{"compound": "Li2Ta3Nb3O16", "space_group": "C2", "method": "HSE06 hybrid DFT", "remark": "doubtful: it includes the strain energy of another functional's geometry", "alloy formation enthalpy from the C2/c parent compounds LiTa3O8 and LiNb3O8 [meV/atom]": 0.464}